Simulation summary

scandium bismuth selenide ScBi$_4$Se$_7$ (space group P$\bar{3}$m1, no. 164) by r2SCAN+rVV10 => heat of formation -0.65 eV/atom
iron boride Fe$_3$B (space group Pnma, no. 62), -1% isotropic strain within the (010) plane by r²SCAN (remark: doubtful) => atomic volume 9.8 Å³ per atom
Cu$_4$ZnHgGe$_2$S$_2$Se$_6$ (space group Cm, no. 8), -1.5% isotropic strain within the (001) plane by r²SCAN => distance from zinc to the furthest atom in its first coordination sphere 2.516 Å, out-of-plane strain normal to (001) 1.318 %
NaHSe (space group P2$_1$/m, no. 11) by GLLB-SC => effective mass of electrons 0.35 m_e